Q: What does r²SCAN+SOC give for trigonal Y₃Bi₂S (P3̄m1)?
A: The calculated energy band gap is 0.00 eV.

Task: estimate the HSE06 result for a neutral P vacancy defect (VP) in tetragonal La₂RuIrP₂O₂ (P4̄m2) (supercell size: 32 atoms, reference: pure elements) (remark: doubtful: it includes the strain energy of another functional's geometry).
Answer: formation enthalpy 3.50 eV